Calculated properties

Q: What does PBEsol+D3(BJ)-ATM give for Na₂LiN₉ in C2/m, #12?
A: The E_f is -0.21 eV per atom.

Q: What does DFT-r2SCAN give for Lu₂Sc₃In₂N₇ in R3m, #160?
A: The E_f is -1.49 eV per atom.

Q: What does SevenNet-0 (machine-learned potential) give for Cd₅SeTe₄ in R3̄m, #166?
A: The E_f is -0.34 eV per atom.

Task: estimate the DFT-HSE06 result for Mg₂AuCu in Fm3̄m, #225 (remark: doubtful: it includes the strain energy of another functional's geometry).
Answer: E_f -0.37 eV per atom

Q: What does vdW-DF2 give for ZrZnGa₂ in P4/mmm, #123?
A: The E_f is -0.32 eV per atom.

Q: What does DFT-r2SCAN give for Al₂In₂AsBi₃ in Pmm2, #25?
A: The E_f is -0.13 eV per atom.

Q: What does MS-PBEl give for Cu2AgAl3O6 in C2/m (remark: doubtful: it includes the strain energy of another functional's geometry)?
A: The E_f is -1.99 eV per atom.

Q: What does DFT-HSE06 give for ScNbGe in P4/nmm?
A: The E_f is -0.75 eV per atom.